trigonal LiYbAg2P2 in P-3m1 by DFT-PBEsol => V/N 16.7 A^3/atom
MoWNi6 in P4/mmm, 1 + 1 superlattice by DFT (r2SCAN) => V/N 11.8 A^3/atom